diamond cubic Si, fluorine-vacancy pair (F<sub>i</sub>–V<sub>Si</sub>), N↑ − N↓ equivalent to 1 μB at q = 0 and 2 μB at q = -1
functional: HSE
remark: the spin is unsure; such values missed their lab check
energy released on relaxing charge state 0 from the equilibrium geometry of charge state -1 to its own: 0.17 eV
Huang–Rhys S of the final charge state 0 after a vertical transition at the geometry of charge state -1: 14
accepting-mode phonon energy ħΩ for charge state 0, along the 0/-1 configuration coordinate: 13 meV
energy released on relaxing charge state -1 from the equilibrium geometry of charge state 0 to its own: 0.22 eV
Huang–Rhys S of the final charge state -1 after a vertical transition at the geometry of charge state 0: 18
accepting-mode phonon energy ħΩ for charge state -1, along the 0/-1 configuration coordinate: 12 meV

m-HfO<sub>2</sub>, bromine-for-oxygen substitution, O site surrounded by 3 Hf atoms averaging 2.08 Å away, m<sub>tot</sub>(q = 0) = 1 μB, m<sub>tot</sub>(q = -1) = 0 μB
functional: HISS
remark: such values missed their lab check
energy released on relaxing charge state 0 from the equilibrium geometry of charge state -1 to its own: 0.76 eV
Huang–Rhys S of the final charge state 0 after a vertical transition at the geometry of charge state -1: 19
accepting-mode phonon energy ħΩ for charge state 0, along the 0/-1 configuration coordinate: 31 meV
energy released on relaxing charge state -1 from the equilibrium geometry of charge state 0 to its own: 0.62 eV
Huang–Rhys S of the final charge state -1 after a vertical transition at the geometry of charge state 0: 15
accepting-mode phonon energy ħΩ for charge state -1, along the 0/-1 configuration coordinate: 29 meV

wurtzite GaN, mercury-for-gallium substitution, N↑ − N↓ equivalent to 1 μB at q = 0 and 0 μB at q = -1
functional: r²SCAN
remark: from an extrapolated curve; such values missed their lab check
energy released on relaxing charge state 0 from the equilibrium geometry of charge state -1 to its own: 0.24 eV
Huang–Rhys S of the final charge state 0 after a vertical transition at the geometry of charge state -1: 5.4

4H-SiC, vanadium-for-silicon substitution, k configuration on the Si sublattice, M(q = +1) = 0 μ_B, M(q = 0) = 1 μ_B
functional: HSE
remark: such values missed their lab check
energy released on relaxing charge state +1 from the equilibrium geometry of charge state 0 to its own: 0.36 eV
Huang–Rhys S of the final charge state +1 after a vertical transition at the geometry of charge state 0: 4.1
accepting-mode phonon energy ħΩ for charge state +1, along the +1/0 configuration coordinate: 80 meV
energy released on relaxing charge state 0 from the equilibrium geometry of charge state +1 to its own: 0.36 eV
Huang–Rhys S of the final charge state 0 after a vertical transition at the geometry of charge state +1: 4.2
accepting-mode phonon energy ħΩ for charge state 0, along the +1/0 configuration coordinate: 79 meV

zinc-blende Si<sub>0.5</sub>Ge<sub>0.5</sub>, sulfur-for-silicon substitution, ordered alloy, total magnetic moment 1 μB for q = +1 and 0 μB for q = 0
functional: r²SCAN
remark: such values missed their lab check
energy released on relaxing charge state +1 from the equilibrium geometry of charge state 0 to its own: 0.02 eV
Huang–Rhys S of the final charge state +1 after a vertical transition at the geometry of charge state 0: 0.88
accepting-mode phonon energy ħΩ for charge state +1, along the +1/0 configuration coordinate: 27 meV
energy released on relaxing charge state 0 from the equilibrium geometry of charge state +1 to its own: 0.02 eV
Huang–Rhys S of the final charge state 0 after a vertical transition at the geometry of charge state +1: 0.85
accepting-mode phonon energy ħΩ for charge state 0, along the +1/0 configuration coordinate: 27 meV

β-Si<sub>3</sub>N<sub>4</sub>, interstitial titanium atom, N↑ − N↓ equivalent to 3 μB at q = +1 and 2 μB at q = 0
functional: r²SCAN
remark: one charge is never the lowest (negative U); such values missed their lab check
energy released on relaxing charge state +1 from the equilibrium geometry of charge state 0 to its own: 0.63 eV
Huang–Rhys S of the final charge state +1 after a vertical transition at the geometry of charge state 0: 9.4
accepting-mode phonon energy ħΩ for charge state +1, along the +1/0 configuration coordinate: 55 meV
energy released on relaxing charge state 0 from the equilibrium geometry of charge state +1 to its own: 0.49 eV
Huang–Rhys S of the final charge state 0 after a vertical transition at the geometry of charge state +1: 7.6
accepting-mode phonon energy ħΩ for charge state 0, along the +1/0 configuration coordinate: 48 meV

alpha-quartz SiO2 (space group P3221), interstitial K, net spin 1 μB at charge 0 and 0 μB at charge -1, in a metastable form at charge -1
functional: HSE
remark: one charge is never the lowest (negative U); such values missed their lab check
energy released on relaxing charge state 0 from the equilibrium geometry of charge state -1 to its own: 1.96 eV
Huang–Rhys S of the final charge state 0 after a vertical transition at the geometry of charge state -1: 44
accepting-mode phonon energy ħΩ for charge state 0, along the 0/-1 configuration coordinate: 40 meV
energy released on relaxing charge state -1 from the equilibrium geometry of charge state 0 to its own: 1.45 eV
Huang–Rhys S of the final charge state -1 after a vertical transition at the geometry of charge state 0: 35
accepting-mode phonon energy ħΩ for charge state -1, along the 0/-1 configuration coordinate: 35 meV

InGaZnO<sub>4</sub> (space group No. 10), vacancy-hafnium pair (V<sub>O</sub>–Hf<sub>In</sub>), with cation ordering, the In site having 6 O at 2.19 Å on average and the O site 1 Ga + 3 In at 2.15 Å on average, spin moment 0 μB at charge +3 and 1 μB at charge +2
functional: HSE
remark: one charge is never the lowest (negative U); the pair isn't bound at some charges; from an extrapolated curve; such values missed their lab check
energy released on relaxing charge state +2 from the equilibrium geometry of charge state +3 to its own: 0.78 eV
Huang–Rhys S of the final charge state +2 after a vertical transition at the geometry of charge state +3: 33

c-BAs, cobalt-for-boron substitution, N↑ − N↓ equivalent to 2 μB at q = 0 and 3 μB at q = -1
functional: r²SCAN
remark: such values missed their lab check
energy released on relaxing charge state 0 from the equilibrium geometry of charge state -1 to its own: 0.06 eV
Huang–Rhys S of the final charge state 0 after a vertical transition at the geometry of charge state -1: 2.7
accepting-mode phonon energy ħΩ for charge state 0, along the 0/-1 configuration coordinate: 21 meV
energy released on relaxing charge state -1 from the equilibrium geometry of charge state 0 to its own: 0.08 eV
Huang–Rhys S of the final charge state -1 after a vertical transition at the geometry of charge state 0: 3.3
accepting-mode phonon energy ħΩ for charge state -1, along the 0/-1 configuration coordinate: 23 meV

bixbyite In<sub>2</sub>O<sub>3</sub> (space group No. 206), hydrogen-vacancy pair (H<sub>i</sub>–V<sub>O</sub>), net spin moment: 1 μB for charge +2, 0 μB for charge +1, metastable defect configuration for charge +2
functional: HSE
remark: one charge is never the lowest (negative U); the pair isn't bound at some charges; from an extrapolated curve; such values missed their lab check
energy released on relaxing charge state +2 from the equilibrium geometry of charge state +1 to its own: 2.58 eV
energy released on relaxing charge state +1 from the equilibrium geometry of charge state +2 to its own: 1.45 eV

C (space group No. 227), substitutional fluorine dopant, N↑ − N↓ equivalent to 1 μB at q = 0 and 2 μB at q = -1
functional: r²SCAN
remark: may be a broken-symmetry spin state; such values missed their lab check
energy released on relaxing charge state 0 from the equilibrium geometry of charge state -1 to its own: 0.07 eV
Huang–Rhys S of the final charge state 0 after a vertical transition at the geometry of charge state -1: 1.1
accepting-mode phonon energy ħΩ for charge state 0, along the 0/-1 configuration coordinate: 65 meV
energy released on relaxing charge state -1 from the equilibrium geometry of charge state 0 to its own: 0.07 eV
Huang–Rhys S of the final charge state -1 after a vertical transition at the geometry of charge state 0: 1.0
accepting-mode phonon energy ħΩ for charge state -1, along the 0/-1 configuration coordinate: 64 meV

wurtzite AlN (space group P63mc), Ge on Al's site, net spin 0 μB at charge +1 and 1 μB at charge 0
functional: HISS
remark: one charge is never the lowest (negative U); from an extrapolated curve; such values missed their lab check
energy released on relaxing charge state 0 from the equilibrium geometry of charge state +1 to its own: 1.50 eV
Huang–Rhys S of the final charge state 0 after a vertical transition at the geometry of charge state +1: 31